First-principles data

## MgHg3SO3 in P3m1
DFT-PBEsol results
density: 7.989 g/cm^3
average nearest-neighbor distance: 2.196 Å
lattice constant a: 3.785 Å
lattice parameter c: 11.83 Å
average distance from O to the nearest atom: 2.148 Å
average distance from S to the nearest atom: 2.384 Å

## CoPd₂Ni₃ (010) in Amm2, No. 38, 3.7 Å thick film
DFT-PBE results
E_vac − EF: 4.90 eV